Simulation summary

Formula, Space group, Case, Method, Remark, Result, experiment
GeS₂, P4₂/nmc, -, G0W0+BSE, -, R at 589 nm 17.98 %; refractive index at 589 nm 2.473, GeS2 (amorphous): refractive index 2.1635 (at 532 nm)
TaNbCo₈Cu₂, P4̄m2, 1/1 superlattice, r²SCAN, -, R at 589 nm 58.94 %; refractive index at 589 nm 3.277; refractive index at 193 nm 0.988, -
Ga₂SnBi₂, I4/mmm, -, r²SCAN, -, R at 589 nm 83.43 %; refractive index at 589 nm 2.014; extinction coefficient κ (λ = 589 nm) 6.288; refractive index at 193 nm 0.369; extinction coefficient κ (λ = 193 nm) 2.077, -
Cr₈InGa, P4/m, 1/1 superlattice, r²SCAN+rVV10, not the ground state; doubtful, R at 589 nm 60.57 %; refractive index at 589 nm 4.925; extinction coefficient κ (λ = 589 nm) 3.854; refractive index at 193 nm 1.546; extinction coefficient κ (λ = 193 nm) 2.106, -
Mg₂TiVIr₂Zn₂, Pmn2₁, 2/2 superlattice, r²SCAN, -, R at 589 nm 61.46 %; refractive index at 589 nm 3.125; extinction coefficient κ (λ = 589 nm) 3.926; refractive index at 193 nm 1.181; extinction coefficient κ (λ = 193 nm) 2.050, -
NbPd₂, Immm, -, r²SCAN, -, R at 589 nm 53.27 %; refractive index at 589 nm 3.473; extinction coefficient κ (λ = 589 nm) 3.118; refractive index at 193 nm 1.056; extinction coefficient κ (λ = 193 nm) 2.453, -
Mo4Rh2CoNi, Pmm2, 1 + 1 superlattice, rSCAN, -, R at 589 nm 62.74 %; refractive index at 589 nm 4.654; extinction coefficient κ (λ = 589 nm) 4.242; refractive index at 193 nm 1.019; extinction coefficient κ (λ = 193 nm) 2.754, -
InVO₄, I4₁/a, -, GGA-PBEsol, doubtful: two programs disagree under PBEsol, R at 589 nm 22.23 %; extinction coefficient κ (λ = 589 nm) 0.044; extinction coefficient κ (λ = 193 nm) 1.823, -
Ag₂BiSb, Pma2, 2/2 superlattice, GGA-PBEsol, -, R at 589 nm 70.75 %; extinction coefficient κ (λ = 589 nm) 4.189; refractive index at 193 nm 0.835; extinction coefficient κ (λ = 193 nm) 1.899, -
HgCu₂SbS₄, I4̄2m, -, GGA-PBEsol, -, R at 589 nm 36.16 %; refractive index at 589 nm 3.316; extinction coefficient κ (λ = 589 nm) 1.466; refractive index at 193 nm 1.919; extinction coefficient κ (λ = 193 nm) 1.979, -
AgAu2InBi2, P-4m2, -, SCAN, -, R at 589 nm 68.81 %; refractive index at 589 nm 1.959; extinction coefficient κ (λ = 589 nm) 4.045; refractive index at 193 nm 0.978; extinction coefficient κ (λ = 193 nm) 1.812, -
Ag₃Sn, Imm2, -, LAK, -, R at 589 nm 71.97 %; refractive index at 589 nm 2.159; extinction coefficient κ (λ = 589 nm) 4.564; refractive index at 193 nm 0.926; extinction coefficient κ (λ = 193 nm) 1.575, -
Pt₂Mg₃Ag₃, R3̄m, 2/2 superlattice, r²SCAN, -, R at 589 nm 73.65 %; refractive index at 589 nm 1.230; extinction coefficient κ (λ = 589 nm) 3.701; refractive index at 193 nm 1.036; extinction coefficient κ (λ = 193 nm) 1.424, -
Mo2RhNi, Pmmn, -, OFR2, -, R at 589 nm 62.49 %; refractive index at 589 nm 4.465; extinction coefficient κ (λ = 589 nm) 4.213; refractive index at 193 nm 0.943; extinction coefficient κ (λ = 193 nm) 2.721, -
ZrTaNbN, P4mm, 1 + 1 superlattice, LAK, -, R at 589 nm 52.21 %; refractive index at 589 nm 2.512; extinction coefficient κ (λ = 589 nm) 2.948; refractive index at 193 nm 1.566; extinction coefficient κ (λ = 193 nm) 2.374, -
Hg₃S₂Se, Cc, -, r²SCAN, -, R at 589 nm 28.67 %; refractive index at 589 nm 3.088; extinction coefficient κ (λ = 589 nm) 0.778; refractive index at 193 nm 1.806; extinction coefficient κ (λ = 193 nm) 1.285, -
Ta₂Pd, P4/nmm, -, LDA, -, R at 589 nm 56.42 %; refractive index at 589 nm 3.417; extinction coefficient κ (λ = 589 nm) 3.443; refractive index at 193 nm 1.171; extinction coefficient κ (λ = 193 nm) 2.430, -
YLuBiO₂, Cmmm, 1/1 superlattice, mBEEF, doubtful, R at 589 nm 8.512 %; refractive index at 589 nm 1.816; extinction coefficient κ (λ = 589 nm) 0.099, -
ZnInPO, Pmc2₁, -, BEEF-vdW, -, R at 589 nm 27.70 %; refractive index at 589 nm 3.054; extinction coefficient κ (λ = 589 nm) 0.681; refractive index at 193 nm 1.646; extinction coefficient κ (λ = 193 nm) 1.921, -
NiSnBiSb, Pm, 1 + 1 superlattice, r²SCAN, -, R at 589 nm 53.97 %; refractive index at 589 nm 2.821; extinction coefficient κ (λ = 589 nm) 3.148; refractive index at 193 nm 0.924; extinction coefficient κ (λ = 193 nm) 1.910, -
inverse Heusler Fe₂CoGa, -, -, GGA-PBEsol, doubtful: two programs disagree under PBEsol, R at 589 nm 59.10 %; refractive index at 589 nm 3.044; extinction coefficient κ (λ = 589 nm) 3.662, -
IrSn₂, Fm3̄m, -, mBEEF, -, R at 589 nm 48.82 %; refractive index at 589 nm 2.261; extinction coefficient κ (λ = 589 nm) 2.653; refractive index at 193 nm 1.488; extinction coefficient κ (λ = 193 nm) 2.821, -
BaSrZn₂Si₂, P4mm, -, GGA-PBEsol, -, R at 589 nm 56.52 %; refractive index at 589 nm 4.434; extinction coefficient κ (λ = 589 nm) 3.357; refractive index at 193 nm 0.751; extinction coefficient κ (λ = 193 nm) 1.874, -
ZnSiO3, R3c, -, HSE06+BSE, -, R at 589 nm 9.706 %; refractive index at 589 nm 1.905, ZnSiO3 (amorphous): refractive index 1.65 (at 589 nm)
IrPb₂, Fm3̄m, -, r²SCAN, -, R at 589 nm 69.12 %; refractive index at 589 nm 2.819; extinction coefficient κ (λ = 589 nm) 4.683; refractive index at 193 nm 1.361; extinction coefficient κ (λ = 193 nm) 2.168, -
CdSnSe, Cmme, -, PBEsol+D3(BJ), -, R at 589 nm 65.74 %; refractive index at 589 nm 3.983; extinction coefficient κ (λ = 589 nm) 4.656; refractive index at 193 nm 0.849; extinction coefficient κ (λ = 193 nm) 1.523, -
Lu2BiO2, I4/mmm, -, GGA-PBEsol, doubtful, R at 589 nm 4.595 %; refractive index at 589 nm 1.468, -
YbPdPtPb, P4/mmm, 1/1 superlattice, r²SCAN, -, R at 589 nm 63.96 %; refractive index at 589 nm 2.409; extinction coefficient κ (λ = 589 nm) 3.888; refractive index at 193 nm 1.233; extinction coefficient κ (λ = 193 nm) 1.781, -
Sc₂InAlN₄, Pm, -, HSE06+BSE, -, R at 589 nm 20.42 %; refractive index at 589 nm 2.649, -
Zr₂Nb₂AlGa, P4/nmm, 2/2 superlattice, SG4, -, R at 589 nm 48.79 %; refractive index at 589 nm 3.260; extinction coefficient κ (λ = 589 nm) 2.705; refractive index at 193 nm 1.581; extinction coefficient κ (λ = 193 nm) 2.070, -
Zn2VSe4, I-4, -, GGA-PBEsol, -, R at 589 nm 36.58 %; refractive index at 589 nm 3.827; extinction coefficient κ (λ = 589 nm) 0.915; refractive index at 193 nm 1.974; extinction coefficient κ (λ = 193 nm) 1.787, -
Al₂SnBi₂, I4/mmm, -, MS-PBEl, -, R at 589 nm 81.36 %; refractive index at 589 nm 2.013; extinction coefficient κ (λ = 589 nm) 5.843; refractive index at 193 nm 0.360; extinction coefficient κ (λ = 193 nm) 2.083, -